Computed values

At the r2SCAN meta-GGA level, Bi2(CN2)3 (R-3c) shows a net spin moment of 0.0 Bohr magnetons per atom.